DFT results

We ran r²SCAN on tetragonal NiPt2CoFe6 (P4mm, No. 99) (at 2.5 GPa) and found that its lattice constant a is 2.753 Å, its lattice constant c is 16.28 Å, its density is 11.34 g/cm³, its mean distance to the nearest neighbour is 2.514 Å, its shortest distance from Ni to its first shell of neighbours is 2.441 Å and its longest distance from Ni to its first shell of neighbours is 2.950 Å.
When trigonal ordered In0.5Ga0.5P (P3m1, No. 156) (+3% biaxial strain in the (0001) plane) is calculated with r2SCANh, the calculated band gap is 1.05 eV. When unstrained In0.5Ga0.5P (phase not stated) is measured, the band gap is 1.86 eV (lattice-matched to GaAs; varies with ordering).